triclinic Cu5MoO4 [P-1, no. 2] by r²SCAN → formation energy -0.87 eV atom⁻¹
tetragonal CuGa2PS2 [I-4m2, no. 119] by r2SCAN+rVV10 → bulk elastic modulus 89 GPa